{"formula": "HfTa3C2As2", "sg": "P3m1", "xc": "HSEsol+SOC", "computed band gap [eV]": 0.00}
{"formula": "orthorhombic Ca3MnCuO5", "sg": "Imm2, no. 44", "xc": "HSE06", "computed band gap [eV]": 0.00}